Simulation summary

crystal  system  functional  remark  result
SSeTi  2D slab  PET-OMat-S (machine-learned potential)  -  mean in-plane Young's modulus of the sheet 57.76 N/m
ordered In₀.₅Ga₀.₅S  2D slab  revPBE  -  mean in-plane Young's modulus of the sheet 57.63 N/m
ordered Cd₀.₅Zn₀.₅F₂  2D slab  PET-MAD-S 1.6 (machine-learned potential)  -  mean in-plane Young's modulus of the sheet 43.04 N/m
Sb₂SeTe₂  2D slab  DFT (PBEsol)  -  mean in-plane Young's modulus of the sheet 64.62 N/m
PtSe2  sheet  SevenNet-0 (machine-learned potential)  -  mean in-plane Young's modulus of the sheet 18.29 N/m
gold(I) sulfate  2D slab  BLYP  -  mean in-plane Young's modulus of the sheet 23.05 N/m
LuTlAsCl  sheet  PET-MAD-S 1.6+D3(BJ) (machine-learned potential)  -  mean in-plane Young's modulus of the sheet 51.64 N/m
MoSeTe  sheet  DFT (PBE)  -  mean in-plane Young's modulus of the sheet 88.28 N/m
vanadium disulfide  2D slab  PET-OMat-S (machine-learned potential)  -  mean in-plane Young's modulus of the sheet 79.47 N/m
BiS₃Sb  2D slab  PET-OMat-S (machine-learned potential)  -  mean in-plane Young's modulus of the sheet 58.04 N/m
GaTe  sheet  PBE+D3  -  mean in-plane Young's modulus of the sheet 55.37 N/m
HfZrN2Cl2  sheet  SevenNet-l3i5 (machine-learned potential)  -  mean in-plane Young's modulus of the sheet 99.93 N/m
germanium  2D slab  SevenNet-l3i5 (machine-learned potential)  -  mean in-plane Young's modulus of the sheet 34.45 N/m
silver bromide  2D slab  DFT (PBEsol)  -  mean in-plane Young's modulus of the sheet 9.88 N/m
indium monotelluride  2D slab  PET-OMat-S (machine-learned potential)  -  mean in-plane Young's modulus of the sheet 37.37 N/m
indium monosulfide  2D slab  PET-OMat-S (machine-learned potential)  -  mean in-plane Young's modulus of the sheet 25.00 N/m
bismuth  2D slab  DFT-LDA  -  mean in-plane Young's modulus of the sheet 28.40 N/m
ordered MoS₁.₅Se₀.₅  2D slab  PET-OMAD-S (machine-learned potential)  -  mean in-plane Young's modulus of the sheet 113.7 N/m
SSeZr  2D slab  DFT (PBEsol)  -  mean in-plane Young's modulus of the sheet 69.89 N/m
Cd2SSe  sheet  DFT (PBE)  -  mean in-plane Young's modulus of the sheet 57.57 N/m
ordered Cd₀.₅Zn₀.₅Cl₂  2D slab  DFT (PBEsol)  -  mean in-plane Young's modulus of the sheet 32.75 N/m
hafnium disulfide  2D slab  DFT (PBEsol)  -  mean in-plane Young's modulus of the sheet 81.74 N/m
ordered In₀.₅Ga₀.₅Te  2D slab  DFT (PBE)  -  mean in-plane Young's modulus of the sheet 44.58 N/m
antimony telluride  2D slab  DFT (PBE)  -  mean in-plane Young's modulus of the sheet 55.66 N/m
cadmium selenide  2D slab  DFT (PBE)  -  mean in-plane Young's modulus of the sheet 53.61 N/m
As  sheet  DFT (r2SCAN)  doubtful: it relaxed to a cell whose proportions differ from the given one's by over 8%  mean in-plane Young's modulus of the sheet 40.69 N/m
tin disulfide  2D slab  PET-OMAD-S (machine-learned potential)  -  mean in-plane Young's modulus of the sheet 63.41 N/m
WTe2  sheet  Stillinger-Weber (force field)  -  mean in-plane Young's modulus of the sheet 83.64 N/m
hafnium diselenide  2D slab  PET-MAD-S 1.6 (machine-learned potential)  -  mean in-plane Young's modulus of the sheet 62.62 N/m
nickel bromide  2D slab  DFT-LDA  -  mean in-plane Young's modulus of the sheet 52.20 N/m; largest spin moment on one atom 1.311 μB
phosphorus  2D slab  PET-OMat-S (machine-learned potential)  -  mean in-plane Young's modulus of the sheet 56.24 N/m
molybdenum ditelluride  2D slab  DFT (PBE)  -  mean in-plane Young's modulus of the sheet 78.35 N/m